DFT results

compound  space group  system  experiment  functional  remark  result
ZrSn3Se8  #164  biaxial ε∥ = -0.75%, (0001) plane  -  PBE0@PBE  -  calculated minimum direct band gap 2.086 eV
rock-salt PbSe  -  starting from the R3m structure  formation enthalpy = -102.9 kJ/mol (298 K)  r2SCAN+rVV10+SOC  -  ΔEf -0.6 eV atom⁻¹
ordered Hg0.5Mg0.5S0.75Se0.25  #156  -  -  PBE+D3(BJ)  doubtful: the gap is so narrow that the bands may be crossed or inverted  calculated minimum direct band gap 0.029 eV
WSe2  #160  in the WS2 lattice  unstrained WSe2 (phase not stated): band gap = 1.2 eV (multilayer, approximate)  DFT-LDA  -  calculated band gap Eg 0.7 eV
TiW6  #69  -  -  PET-OMAD-S (machine-learned potential)  -  B0 257 GPa
ordered Sc0.5In0.5N  #164  -  -  DFT-LDA  -  CBM effective mass 0.37 m_e
ordered Hf0.25Zr0.25Ti0.5S2  #35  biaxial ε∥ = +1%, (001) plane  -  GFN1-xTB (tight binding)  doubtful: the gap is so narrow that the bands may be inverted  hole effective mass (harmonic mean over directions) 0.305 m_e
CuIn4  #12  -  -  DFT (PBE)  -  mean density of states in a window of roughly ±0.2 eV centred on EF 0.465 states/eV per atom